crystal & symmetry & system & theory & result \\
\hline
HfTeSe & C2/m & at 4 GPa & SCAN+rVV10 & density of states within about 0.2 eV of the Fermi energy 0.132 states/eV per atom \\
orthorhombic V$_{5}$Al & Cmmm & - & DFT-PBEsol & density of states within about 0.2 eV of the Fermi energy 0.982 states/eV per atom; VRH shear modulus G 64.58 GPa; Young's modulus E in the Hill approximation 172.9 GPa; intraband plasma frequency ω$_{p}$ (isotropic average) 3.878 eV; directionally averaged resistivity–mean free path product 9.643 10⁻¹⁶ Ω m²; Poisson's ratio (Voigt–Reuss–Hill average) 0.339 \\